| formula | space group | case | functional | remark | result |
|---|---|---|---|---|---|
| tetragonal Be$_{12}$V | I4/mmm, No. 139 | +0.5% equibiaxial strain in (001) | PET-OMat-S (machine-learned potential) | - | E$_{strain}$ 0.418 meV per atom; average in-plane stress (tensile positive) 1.601 GPa |
| PbSnCl$_4$ | - | 2D sheet, uniaxial strain ε$_{xx}$ = +4%, x ∥ shortest lattice vector | HSE06@PBE | doubtful: the step to a band edge, which was taken from another method's bands, may not hold here | calculated energy band gap 3.2 eV |
| trigonal Cd$_2$HgS$_2$Se | P3m1, No. 156 | - | DFT-PBEsol | doubtful: it includes the strain energy of another functional's geometry | formation enthalpy -0.4 eV/atom |
| NiAs-type MoN | P6$_3$/mmc, No. 194 | +1% axial strain in the [1-100] direction | DFT-PBEsol | - | density of states N(E) averaged over approximately E$_F$ ± 0.2 eV 0.459 states/eV per atom; Fermi velocity averaged over the Fermi surface 7.033 10⁵ m/s |
| monoclinic Co$_3$Sn$_3$Si | Cm, No. 8 | - | r²SCAN+rVV10 | - | calculated energy band gap 0.0 eV |
| orthorhombic In$_3$AlNSb$_3$ | Pmm2, No. 25 | - | PET-OMAD-S (machine-learned potential) | - | cell volume per atom 27 A^3/atom |
| tetragonal InNaO | P4/mmm, No. 123 | - | DFT (r2SCAN) | - | density of states N(E) averaged over approximately E$_F$ ± 0.2 eV 0.197 states/eV per atom; Fermi velocity averaged over the Fermi surface 6.632 10⁵ m/s |
| tetragonal Sr$_2$TiNbO$_6$ | P4/mmm, No. 123 | - | SevenNet-l3i5 (machine-learned potential) | - | cell volume per atom 13 A^3/atom |